Task: estimate the HSEsol result for Pb₂SnSi₃C₆ (P1, No. 1).
Answer: DOS within ~0.4 eV of EF 0.035 states/eV per atom

Q: What does HSE give for K2CdSnI6 (R3)?
A: The calculated band gap is 1.87 eV.

Task: estimate the optB88-vdW result for C₄H₉Sb₇ (P2₁/m, No. 11) (remark: doubtful: it includes the strain energy of another functional's geometry).
Answer: formation energy per atom 0.29 eV atom⁻¹

Q: What does GGA-PBEsol give for LaAgF₄ (P4/mmm, No. 123)?
A: The cell volume per atom is 15.6 A^3/atom.